Calculations on Zn(Pt) (6-fold site) in BaPt5 (P6/mmm) (10% Zn) with LAK (remark: doubtful: the average over energy may be far from the value at the Fermi level itself, and can even change the other way) yield an electronic DOS in a window of about ±0.4 eV centered on the Fermi energy of 0.605 states/eV per atom.
Calculations on V(Te)^× (site 2 of 2) in scandium monotelluride (P6_3/mmc) (32-atom cell, Te-rich) with r2SCAN yield an E_f of 3.8 eV.
Calculations on the (010) surface of TiTaAl4 (Amm2) (7.7 Å film) with LDA yield a mean nearest-neighbour (NN) spacing of 2.710 Å, a slab thickness between the outermost nuclei of 6.138 Å and a shortest interatomic distance of 2.654 Å.
With PET-OMAD-S+D3(BJ) (machine-learned potential), we obtain for a two-dimensional crystal of Mo3S4Se2 (Cm) (2 layers) an energy of cleavage of 0.9 J/m².
With PBEsol, we obtain for N(O) in MgZnO2 (R-3m) (under -3% of biaxial strain in the (0001) plane ({111} on the underlying cubic axes), 1 in 14) a total magnetic moment per cell of 1 μ_B and a largest atomic spin magnetic moment of 0.333 μ_B.
With r2SCAN, we obtain for H(i)^× in AlGaN2 (P3m1) (36-atom cell) a computed widest DOS gap near the Fermi level EF of 2.447 eV and a computed energy separation between the highest filled and lowest empty states of 0.103 eV.
With RPBE, we obtain for V(O)^× (site 3 of 5) in SrTiGeO5 (P2_1/c) (32-atom cell) a computed widest DOS gap near the Fermi level EF of 2.228 eV and a computed energy separation between the highest filled and lowest empty states of 2.228 eV.
With PBE, we obtain for a two-dimensional crystal of GeTiO3 (R-3) (2 layers) an ionization potential of 5.3 eV.
Measurements on bulk OsS2 (pyrite, Pa-3) find an optical gap of 2.0 eV (polycrystal). Calculations on the (001) surface of erlichmanite (osmium disulfide) (11.3 Å film) with LDA yield a computed band gap Eg of 0.3 eV.
Measurements on NiAl (Pm-3m) find a formation enthalpy of -117.6 kJ/mol (298 K). With SevenNet-l3i5 (machine-learned potential), we obtain for nickel monoaluminide (R-3m) a heat of formation of -0.4 eV atom⁻¹.
With PBE, we obtain for Li(i)^× in ilmenite-type lithium tantalate (40-atom cell) a maximum host-atom displacement Δr_max of 1.977 Å.
Calculations on V(Ga)^× in InGa2P3 (I-4m2) (30-atom cell, from the pure elements) with PBEsol yield an E_f of 4.3 eV.
Calculations on Br(Te) in MoSeTe (P-3m1) (under +1.2% of biaxial strain in the (0001) plane (on the ordered crystal's own axes), 1 in 8) with rev-vdW-DF2 (remark: doubtful) yield a total magnetic moment per cell of 0.285 μ_B and a largest atomic spin magnetic moment of 0.076 μ_B.
With PBEsol+D3(BJ), we obtain for Ga4Te2SeS (P3m1) a computed band gap Eg of 0.3 eV.
With LDA, we obtain for a two-dimensional crystal of PbPTe3 (R-3) (2 layers) an ionization potential of 5.3 eV.
With r2SCAN, we obtain for a two-dimensional crystal of PbSb2Te4 (R-3m) (2 layers) a computed min. direct gap of 0.642 eV.
Calculations on the (11-20) surface of CaAl2PbSi (P3m1) (4.3 Å film) with LDA yield an ionization potential of 4.5 eV.
Calculations on Sb(As) in a sheet of arsenic (1 in 32) with PBEsol (remark: doubtful: the cells may differ in a second way, such as a distortion that only some of them made, so their differences needn't come from the stated change) yield a lattice parameter a of 3.742 Å, a lattice parameter b of 4.296 Å, an out-of-plane distance between the outermost atoms of 2.927 Å and a per-atom area change ΔA/A0 of -1.782 %.
Calculations on the (001) surface of α-strontium disilicide (9.7 Å film) with WC (remark: doubtful: it includes the strain energy of another functional's geometry) yield a surface energy γ of 0.9 J/m².
Calculations on the (100) surface of Na2BiSbO4 (C2) (11.8 Å film) with PBE+D3 yield an electron affinity χ of 3.9 eV.
Experimentally, Nb2O5 (phase not stated) has a band gap of 3.4 eV (n-type). Calculations on niobium pentoxide (Pmmn) with HSE06@PBE yield a computed band gap Eg of 4.2 eV.
Calculations on LaThZn (Ima2) with TPSS yield an electronic DOS in a window of about ±0.4 eV centered on the Fermi energy of 1.177 states/eV per atom.
Calculations on the (10-10) surface of NiAs-type NiTe (P63/mmc) (13.8 Å film) with PBEsol yield a mean nearest-neighbour (NN) spacing of 2.586 Å and a shortest interatomic distance of 2.529 Å.
With PBEsol, we obtain for As(Te) in W2Mo2Se7Te (Cm) (1 in 4) a computed widest DOS gap near the Fermi level EF of 0.808 eV and a computed energy separation between the highest filled and lowest empty states of 0.000 eV.